We ran dielectric-dependent PBE0 on Sc<sub>0.7</sub>Nb<sub>0.3</sub>O<sub>1.8</sub>/GaN (remark: a learned potential made the glass) and found that its computed forbidden gap width of the dielectric is 5.45 eV. We ran r2SCAN+rVV10 on the Fm-3m Ir<sub>2</sub>P (111)/P-6m2 WC (10-10) interface and found that its separation work is 4.37 J/m², its closest atomic contact across the interface is 2.01 Å and its work function difference (Ir<sub>2</sub>P minus WC) is -0.305 eV. We ran HSE06 with r2SCAN's spin-orbit shift on GaSe on WSi2N4 and found that its computed E<sub>g</sub>(WSi<sub>2</sub>N<sub>4</sub>) is 2.73 eV and its computed E<sub>g</sub>(GaSe) is 2.98 eV. When a Ti gate electrode on HfO<sub>2</sub> is calculated with r²SCAN (remark: a learned potential made the glass; this method failed a lab check: effective work function on HfO₂), the effective gate work function φ<sub>m</sub>,eff is 3.54 eV. When I4/mmm TaNi2(112) on I4/mcm Ta2Ni(211) is calculated with r2SCAN+rVV10, the separation work is 5.25 J/m², the closest atomic contact across the interface is 2.32 Å and the work function difference (TaNi<sub>2</sub> minus Ta<sub>2</sub>Ni) is -0.00484 eV. We ran r2SCAN+rVV10 on the Pm-3m Ti<sub>3</sub>AlN (110)/Fddd Sc<sub>2</sub>Te<sub>3</sub> (001) interface (remark: this method failed a lab check: work of separation) and found that its separation work is 2.33 J/m². We ran r2SCAN+rVV10 with HSE06 band edges on Fm-3m YN (100) with a P2/c MgWO<sub>4</sub> (010) overlayer and found that its VBO (MgWO<sub>4</sub> relative to YN) is -3.57 eV and its CBO (MgWO<sub>4</sub> relative to YN) is 0.182 eV. When ZnCdSe (Zn fraction 0.4375)/Hg<sub>0.5</sub>Cd<sub>0.3125</sub>Mg<sub>0.1875</sub>Se grown on Zn<sub>0.375</sub>Cd<sub>0.625</sub>Se(001) is calculated with HSE06 + spin-orbit coupling, the CBO (Hg<sub>0.5</sub>Cd<sub>0.3125</sub>Mg<sub>0.1875</sub>Se relative to Zn<sub>0.4375</sub>Cd<sub>0.5625</sub>Se) is -0.655 eV, the VBO (Zn<sub>0.4375</sub>Cd<sub>0.5625</sub>Se relative to Hg<sub>0.5</sub>Cd<sub>0.3125</sub>Mg<sub>0.1875</sub>Se) is -0.199 eV, the computed E<sub>g</sub>(Zn<sub>0.4375</sub>Cd<sub>0.5625</sub>Se) is 1.67 eV and the computed E<sub>g</sub>(Hg<sub>0.5</sub>Cd<sub>0.3125</sub>Mg<sub>0.1875</sub>Se) is 0.813 eV. We ran r2SCAN+rVV10 with HSE06 band edges on Pnma Sr3GeO(100) on F-43m GaAs(110) and found that its VBO (Sr<sub>3</sub>GeO relative to GaAs) is 0.776 eV and its CBO (Sr<sub>3</sub>GeO relative to GaAs) is 0.128 eV. We ran r2SCAN with HSE06 band edges on a CaPt gate electrode on ZrO<sub>2</sub> (remark: a learned potential made the glass; doubtful) and found that its Φ<sub>Bp</sub> is 4.28 eV. We ran r2SCAN+rVV10 on R-3c Ti2O3(01-12) on P-6m2 WC(11-20) and found that its separation work is 3.26 J/m², its closest atomic contact across the interface is 2.03 Å and its work function difference (Ti<sub>2</sub>O<sub>3</sub> minus WC) is -1.78 eV. When the Fm-3m VN (100)/P6<sub>3</sub>/mmc Al<sub>5</sub>C<sub>3</sub>N (0001) interface is calculated with r2SCAN+rVV10 (remark: this method failed a lab check: work of separation), the separation work is 1.40 J/m².